DFT results

Calculations on an O atom (bonded to 4 In; 3.25 Å from the defect) at an O vacancy holding two H (charge 0; as two H on metals; the missing O was bonded to 2 In, 1 Ga and 1 Zn; nearest metals Ga at 2.2 Å, Zn at 2.2 Å, In at 2.2 Å, In at 2.3 Å and In at 3.6 Å) in amorphous In-Ga-Zn oxide (In:Ga:Zn = 10:1:1) with HSE06 on r²SCAN geometries (remark: such values missed their lab check; a learned potential made the glass) yield a quadrupole coupling C_Q of ¹⁷O of -3.40 MHz.

With HSE06 on r²SCAN geometries, we obtain for an O atom (bonded to 1 In, 1 Ga and 2 Zn; 3.82 Å from the defect) at interstitial H (charge -1; as H on metal; nearest metals In at 1.8 Å, In at 2.0 Å, In at 3.3 Å, Zn at 3.4 Å and Ga at 3.4 Å) in amorphous InGaZnO4 of low density (5.53 g/cm³) (remark: such values missed their lab check; a learned potential made the glass; usually not the lowest form at this charge; the sign means little, as η is near 1) a quadrupole coupling C_Q of ¹⁷O of -2.88 MHz.

With HSE06 on r²SCAN geometries, we obtain for an O atom (bonded to 4 Zn; 2.95 Å from the defect) at an O vacancy holding one H (charge -1; as H on metal; the missing O was bonded to 4 Zn; nearest metals Zn at 1.4 Å, Zn at 1.6 Å, Zn at 1.8 Å, Zn at 2.2 Å and Zn at 3.6 Å) in amorphous Ga-Zn-O with Ga:Zn = 1:5 (remark: such values missed their lab check; a learned potential made the glass; metals trap two of the electrons, and in HSE06 such forms are almost never as stable as charge +1) a quadrupole coupling C_Q of ¹⁷O of -1.90 MHz.

With DFT-r2SCAN, we obtain for an O atom (bonded to 3 In; 3.63 Å from the defect) at an O vacancy holding two H (charge 0; as two H on metals; the missing O was bonded to 1 In, 1 Ga and 2 Zn; nearest metals Zn at 2.0 Å, Zn at 2.0 Å, Ga at 2.5 Å, In at 2.8 Å and Zn at 3.1 Å) in amorphous In-Ga-Zn oxide (In:Ga:Zn = 2:1:2) (remark: such values missed their lab check; a learned potential made the glass; includes a lasting rearrangement of the glass) a quadrupole coupling C_Q of ¹⁷O of 4.73 MHz and a field-gradient asymmetry η of 0.72.

With LAK on r²SCAN geometries, we obtain for an O atom (bonded to 1 Ga and 2 Zn at 1.85 to 1.95 Å) in amorphous In-Ga-Zn oxide (In:Ga:Zn = 5:1:3) (defect-free, quenched sample 2) (remark: such values missed their lab check; a learned potential made the glass) a quadrupole coupling C_Q of ¹⁷O of 4.24 MHz.

Calculations on an O atom (bonded to 3 Ga; 2.35 Å from the defect) at interstitial H (charge -1; as H on metal; nearest metals Ga at 1.7 Å, Ga at 1.8 Å, Ga at 2.6 Å, Ga at 3.2 Å and Ga at 3.4 Å) in non-crystalline Ga2O3 with LAK on r²SCAN geometries (remark: such values missed their lab check; a learned potential made the glass; usually not the lowest form at this charge) yield a quadrupole coupling C_Q of ¹⁷O of 5.27 MHz.

With DFT-r2SCAN, we obtain for an O atom (neighbours Ga at 1.97 Å (which has 5 O), Zn at 2.06 Å (5 O), In at 2.11 Å (5 O), In at 2.24 Å (6 O); 2.59 Å from the defect) at an O vacancy (charge 0; the missing O was bonded to 3 In and 1 Zn; nearest metals In at 1.5 Å, Zn at 1.8 Å, In at 2.3 Å, In at 2.9 Å and Zn at 3.3 Å) in amorphous In-Ga-Zn oxide (In:Ga:Zn = 5:1:6) (remark: such values missed their lab check; a learned potential made the glass) a quadrupole coupling C_Q of ¹⁷O of -2.28 MHz and a field-gradient asymmetry η of 0.84.

With DFT-r2SCAN, we obtain for an O atom (bonded to 3 Ga; 3.99 Å from the defect) at an O vacancy holding one H (charge +1; as H on metal; the missing O was bonded to 1 In and 2 Ga; nearest metals Ga at 1.8 Å, In at 2.2 Å, Ga at 2.3 Å, Ga at 3.4 Å and Ga at 3.7 Å) in amorphous In-Ga-O with In:Ga = 1:5 (remark: such values missed their lab check; a learned potential made the glass) a quadrupole coupling C_Q of ¹⁷O of 5.61 MHz and a field-gradient asymmetry η of 0.22.

Calculations on an O atom (bonded to 1 Ga and 2 Zn; 3.09 Å from the defect) at interstitial H (charge -1; as H on metal; nearest metals Zn at 1.6 Å, In at 1.9 Å, In at 3.0 Å, Zn at 3.3 Å and Zn at 3.3 Å) in amorphous indium gallium zinc oxide with an atomic ratio of In:Ga:Zn = 2:2:1 with DFT-r2SCAN (remark: such values missed their lab check; a learned potential made the glass; usually not the lowest form at this charge; includes a lasting rearrangement of the glass) yield a quadrupole coupling C_Q of ¹⁷O of 3.74 MHz and a field-gradient asymmetry η of 0.49.

Calculations on an O atom (bonded to 2 In and 2 Zn; 3.34 Å from the defect) at an O vacancy holding one H (charge -1; as H on metal; the missing O was bonded to 2 In and 2 Ga; nearest metals In at 1.5 Å, Zn at 1.7 Å, In at 2.3 Å, Ga at 2.8 Å and Ga at 3.7 Å) in amorphous indium gallium zinc oxide with an atomic ratio of In:Ga:Zn = 4:2:3 with LAK on r²SCAN geometries (remark: such values missed their lab check; a learned potential made the glass; metals trap two of the electrons, and in HSE06 such forms are almost never as stable as charge +1) yield a quadrupole coupling C_Q of ¹⁷O of -1.53 MHz.

With LAK on r²SCAN geometries, we obtain for an O atom (bonded to 1 In, 1 Ga and 1 Zn; 3.69 Å from the defect) at interstitial H (charge -1; as a hydroxyl; nearest metals Ga at 2.5 Å, Zn at 2.8 Å, In at 2.9 Å, Ga at 3.0 Å and Zn at 3.3 Å) in amorphous indium gallium zinc oxide with an atomic ratio of In:Ga:Zn = 1:1:2 (remark: such values missed their lab check; a learned potential made the glass; metals trap two of the electrons, and in HSE06 such forms are almost never as stable as charge +1; includes a lasting rearrangement of the glass; the sign means little, as η is near 1) a quadrupole coupling C_Q of ¹⁷O of -5.04 MHz.

With LAK on r²SCAN geometries, we obtain for an O atom (bonded to 1 In and 2 Ga at 1.80 to 2.11 Å) in amorphous indium gallium zinc oxide with an atomic ratio of In:Ga:Zn = 3:1:1 (quenched structure 3, no defects) (remark: such values missed their lab check; a learned potential made the glass) a quadrupole coupling C_Q of ¹⁷O of 3.61 MHz.

Calculations on an O atom (bonded to 3 In; 3.40 Å from the defect) at interstitial H (charge -1; as a hydroxyl; nearest metals Ga at 2.5 Å, Ga at 2.6 Å, In at 2.7 Å, In at 2.7 Å and In at 2.8 Å) in amorphous In-Ga-Zn oxide (In:Ga:Zn = 2:1:1) with DFT-r2SCAN (remark: such values missed their lab check; a learned potential made the glass; metals trap two of the electrons, and in HSE06 such forms are almost never as stable as charge +1; includes a lasting rearrangement of the glass; the sign means little, as η is near 1) yield a quadrupole coupling C_Q of ¹⁷O of -3.16 MHz and a field-gradient asymmetry η of 0.93.

With LAK on r²SCAN geometries, we obtain for an O atom (bonded to 1 In, 1 Ga and 2 Zn; 3.37 Å from the defect) at an O vacancy holding one H (charge +1; as H on metal; the missing O was bonded to 1 In and 2 Ga; nearest metals Ga at 1.8 Å, In at 2.1 Å, Ga at 2.8 Å, Ga at 3.2 Å and Ga at 3.2 Å) in amorphous In-Ga-Zn oxide (In:Ga:Zn = 1:3:2) (remark: such values missed their lab check; a learned potential made the glass) a quadrupole coupling C_Q of ¹⁷O of -2.78 MHz.

With LAK on r²SCAN geometries, we obtain for an O atom (bonded to 1 In, 1 Ga and 2 Zn; 3.07 Å from the defect) at interstitial H (charge -1; as a hydroxyl; nearest metals Ga at 2.5 Å, Zn at 2.7 Å, In at 2.7 Å, Zn at 3.1 Å and In at 3.2 Å) in amorphous indium gallium zinc oxide with an atomic ratio of In:Ga:Zn = 4:1:1 (remark: such values missed their lab check; a learned potential made the glass; it may ionize in a larger cell; metals trap two of the electrons, and in HSE06 such forms are almost never as stable as charge +1) a quadrupole coupling C_Q of ¹⁷O of 3.76 MHz.

With HSE06 on r²SCAN geometries, we obtain for an O atom (bonded to 1 In, 1 Ga and 2 Zn; 3.82 Å from the defect) at an O vacancy holding one H (charge +1; as H on metal; the missing O was bonded to 3 Ga; nearest metals Ga at 1.8 Å, Ga at 2.3 Å, Ga at 2.8 Å, Ga at 3.0 Å and Ga at 3.1 Å) in amorphous indium gallium zinc oxide with an atomic ratio of In:Ga:Zn = 1:4:1 (remark: such values missed their lab check; a learned potential made the glass) a quadrupole coupling C_Q of ¹⁷O of -3.00 MHz.

With HSE06 on r²SCAN geometries, we obtain for an O atom (bonded to 2 In, 1 Ga and 1 Zn; 3.53 Å from the defect) at an O vacancy holding one H (charge -1; as H on metal; the missing O was bonded to 2 In and 2 Ga; nearest metals Ga at 2.0 Å, In at 2.1 Å, In at 2.2 Å, Ga at 2.2 Å and In at 3.5 Å) in amorphous indium gallium zinc oxide with an atomic ratio of In:Ga:Zn = 3:2:1 (remark: such values missed their lab check; a learned potential made the glass; metals trap two of the electrons, and in HSE06 such forms are almost never as stable as charge +1; the sign means little, as η is near 1) a quadrupole coupling C_Q of ¹⁷O of -2.42 MHz.

Calculations on an O atom (bonded to 2 In and 1 Zn at 1.92 to 2.15 Å) in amorphous indium gallium zinc oxide with an atomic ratio of In:Ga:Zn = 3:1:2 (quenched structure 4, no defects) with DFT-r2SCAN (remark: such values missed their lab check; a learned potential made the glass; the sign means little, as η is near 1) yield a quadrupole coupling C_Q of ¹⁷O of -4.84 MHz and a field-gradient asymmetry η of 0.96.

Calculations on an O atom (bonded to 2 In and 2 Zn; 3.80 Å from the defect) at interstitial H (charge +1; as a hydroxyl; nearest metals Zn at 2.4 Å, Zn at 2.6 Å, Zn at 2.6 Å, In at 2.7 Å and In at 2.8 Å) in amorphous In-Zn-O with In:Zn = 1:2 with HSE06 on r²SCAN geometries (remark: such values missed their lab check; a learned potential made the glass) yield a quadrupole coupling C_Q of ¹⁷O of -3.97 MHz.

With DFT-r2SCAN, we obtain for an O atom (bonded to 1 In and 2 Ga; 2.70 Å from the defect) at an O vacancy holding one H (charge -1; as H on metal; the missing O was bonded to 3 In and 1 Ga; nearest metals Ga at 2.3 Å, In at 2.3 Å, In at 2.4 Å, In at 2.5 Å and Zn at 3.1 Å) in amorphous indium gallium zinc oxide with an atomic ratio of In:Ga:Zn = 1:2:1 (remark: such values missed their lab check; a learned potential made the glass; it may ionize in a larger cell; metals trap two of the electrons, and in HSE06 such forms are almost never as stable as charge +1; includes a lasting rearrangement of the glass) a quadrupole coupling C_Q of ¹⁷O of 5.72 MHz and a field-gradient asymmetry η of 0.07.

With HSE06 on r²SCAN geometries, we obtain for an O atom (bonded to 2 In and 2 Zn; 2.77 Å from the defect) at interstitial H (charge -1; as H on metal; nearest metals Zn at 1.6 Å, In at 2.1 Å, In at 3.1 Å, In at 3.6 Å and Zn at 3.6 Å) in amorphous In-Zn-O with In:Zn = 2:1 (remark: such values missed their lab check; a learned potential made the glass; usually not the lowest form at this charge; the sign means little, as η is near 1) a quadrupole coupling C_Q of ¹⁷O of 1.27 MHz.

With LAK on r²SCAN geometries, we obtain for an O atom (bonded to 1 In and 3 Zn at 1.90 to 2.46 Å) in amorphous In-Ga-Zn oxide (In:Ga:Zn = 1:1:4) (defect-free, quenched sample 1) (remark: such values missed their lab check; a learned potential made the glass) a quadrupole coupling C_Q of ¹⁷O of 2.24 MHz.

Calculations on an O atom (bonded to 2 In and 1 Ga; 3.77 Å from the defect) at an O vacancy (charge +2; the missing O was bonded to 1 In and 2 Ga; nearest metals Ga at 1.7 Å, Ga at 1.9 Å, In at 2.2 Å, In at 3.2 Å and Ga at 3.5 Å) in amorphous In-Ga-O with In:Ga = 1:2 with HSE06 on r²SCAN geometries (remark: such values missed their lab check; a learned potential made the glass; the sign means little, as η is near 1) yield a quadrupole coupling C_Q of ¹⁷O of 4.43 MHz.

With DFT-r2SCAN, we obtain for an O atom (bonded to 2 In, 1 Ga and 1 Zn; 2.81 Å from the defect) at an O vacancy holding one H (charge -1; as H on metal; the missing O was bonded to 1 In, 2 Ga and 1 Zn; nearest metals Ga at 1.3 Å, In at 1.7 Å, Zn at 2.7 Å, Ga at 3.1 Å and Zn at 3.3 Å) in amorphous indium gallium zinc oxide with an atomic ratio of In:Ga:Zn = 2:1:3 (remark: such values missed their lab check; a learned potential made the glass; metals trap two of the electrons, and in HSE06 such forms are almost never as stable as charge +1) a quadrupole coupling C_Q of ¹⁷O of 2.56 MHz and a field-gradient asymmetry η of 0.66.

With DFT-r2SCAN, we obtain for an O atom (bonded to 3 Ga; 3.23 Å from the defect) at interstitial H (charge -1; as H on metal; nearest metals Ga at 1.6 Å, Ga at 2.1 Å, Ga at 3.0 Å, Ga at 3.1 Å and Zn at 3.3 Å) in amorphous Ga-Zn oxide (Ga:Zn = 5:1) (remark: such values missed their lab check; a learned potential made the glass; usually not the lowest form at this charge; includes a lasting rearrangement of the glass) a quadrupole coupling C_Q of ¹⁷O of 5.76 MHz and a field-gradient asymmetry η of 0.62.

Calculations on an O atom (bonded to 2 In and 2 Zn; 2.93 Å from the defect) at interstitial H (charge +1; as a hydroxyl; nearest metals Zn at 2.2 Å, Zn at 2.4 Å, Zn at 2.5 Å, In at 2.6 Å and In at 2.7 Å) in amorphous In-Zn-O with In:Zn = 1:1 with HSE06 on r²SCAN geometries (remark: such values missed their lab check; a learned potential made the glass; includes a lasting rearrangement of the glass) yield a quadrupole coupling C_Q of ¹⁷O of 3.06 MHz.